Simulation summary

| Crystal | Symmetry | Case | Functional | Adsorption energy of OH by HSE06+D4 [eV] |
|---|---|---|---|---|
| aluminium antimonate | #109 | (110) face, slab: large | the study of adsorption in HSE06+D4 (starting from r2SCAN's structures) | 1.37 |